Computed values

tetragonal Al5Mo2Ru (P4/mmm, tetragonal), Fe_Ru, 1 in 4 by optB88-vdW => DOS within ~0.4 eV of EF 0.664 states/eV per atom, spin polarization near EF -0.77 %, largest local magnetic moment (spin contribution) 1.936 μ_B